Calculated properties

When CaAgO2 [Cmmm, no. 65] is calculated with DFT-r2SCAN, the minimum Ag–O interatomic distance is 2.12 angstrom and the minimum Ca–O interatomic distance is 2.37 angstrom.
When Pu(SeO3)2 [P2_1/c, no. 14] is calculated with r2SCAN+U, the local magnetic moment on Pu is 3.58 μ_B.
We ran DFT-HSE06 on LaAuOSe [P4bm, no. 100] and found that its calculated Eg is 2.04 eV.
We ran DFT-r2SCAN on Sc2Zr3Sb3 [P6_3/mcm, no. 193] and found that its Drude plasma energy ħΩ_p is 2.25 eV, its RMS Fermi velocity is 2.32 ×10⁵ m/s, its ρ0 × λ is 24.7 ×10⁻¹⁶ Ω m², its minimum unscreened plasma frequency is 1.87 eV, its largest principal value of ωp is 2.85 eV and its electrical resistivity times electron mean free path (ρ·λ) for transport along the best axis is 16.4 ×10⁻¹⁶ Ω m².
We ran DFT-HSE06 on KTl3In2I6 [C2/m] and found that its calculated minimum direct band gap is 2.43 eV, its calculated Eg^SOC is 2.24 eV and its calculated SOC-corrected minimum direct gap is 2.24 eV.
We ran DFT-r2SCAN on ScNbRh2Bi2 [Pmn2_1, no. 31] and found that its EFG Vzz (Sc) is 1.17 ×10²¹ V/m², its scandium electric field gradient (EFG) asymmetry parameter is 0.06, its size of the Sc NMR quadrupolar coupling CQ is 6.20 MHz, its highest Sc NQR frequency is 1.33 MHz, its EFG Vzz (Nb) is -1.03 ×10²¹ V/m² and its niobium electric field gradient (EFG) asymmetry parameter is 0.91.
When Ag2HP3O9 [P-1, no. 2] is calculated with DFT-r2SCAN, the mean atoms-in-molecules (AIM) basin volume for Ag is 17.7 Å^3, the mean atoms-in-molecules (AIM) basin volume for H is 1.2 Å^3, the mean atoms-in-molecules (AIM) basin volume for P is 2.9 Å^3 and the mean atoms-in-molecules (AIM) basin volume for O is 15.2 Å^3.
When Ba2Mn3(SeO3)6 [P2_1/c, no. 14] is calculated with r2SCAN+U, the E_above_hull is 0.0 meV per atom and the density is 4.50 g/cm^3.